Calculated properties

* [Hf(C6H4O2)(OH)2(H2O)2] (solvent: water), distorted octahedral, singlet, ligand bound by 2 phenolic O; ligand, in any protonation state: catecholate: ωB97M-V/SMD//B3LYP-D4 with no outer waters lowest Wiberg bond order from Hf to the ligand's phenolic O 0.57, highest Wiberg bond order from Hf to the ligand's phenolic O 0.65, lowest Wiberg index between hafnium and a hydroxo ligand 0.85, max Wiberg BO for Hf–hydroxo bonds 0.86, WBI_min(Hf–OH2) 0.31, largest Hf–water Wiberg bond order 0.34